Computed values

Formula	Symmetry	System	Theory	Vacuum work function [eV]
Fe₆Co₂N	I4/mmm	(101) surface plane, 8.2 Å film	HSE06	4.60
Zr₅Mo	P4/mmm	(101) surface plane, 6.4 Å film	PBEsol	3.47
Sm2O2S	P-3m1	(10-11) surface, 8.9 Å film	PBEsol	2.26
HfPd2P2	P-3m1	(11-20) surface, 5.8 Å film	LDA	5.00